Computed values

The O–As complex (O_i–As_Si) in quartz (silica) [P3_221] (charge 0, spin 1/2, about C1 symmetry, nucleus: O with 1 Si at 1.61 Å and 1 As at 1.75 Å, 2.4 Å from the atom with the most spin) was studied in PBEsol on HSE06 geometries, where its isotropic ¹⁷O hyperfine constant A_iso equals -2.92 MHz, its uniaxial hyperfine constant b of the oxygen-17 nucleus (A∥ = a + 2b) equals -10.2 MHz, its e²qQ/h for ¹⁷O equals -6.90 MHz and its site spin magnetisation (Voronoi-cell integration) equals 0.055 electrons.